Computed values

1. molybdenum in Im$\bar{3}$m, No. 229, (100) cleavage through a layer of interstitial B, boron sheet concentration 2.52/nm², equivalent to 1 in every 4 primitive planar cells, neutral supercell, split at an interlayer distance of 1.58 Å: r²SCAN+rVV10 on r²SCAN geometries (remark: not checked against measurements; r2SCAN probably overstates the clean faces' magnetism) segregation energy per B atom from the bulk to the relaxed fracture surface (negative for an embrittler) -2.85 eV, relative change in relaxed W$_{sep}$ vs. the pure crystal -15.4 %, Griffith work of fracture after relaxation (both fracture surfaces together) 6.33 J/m2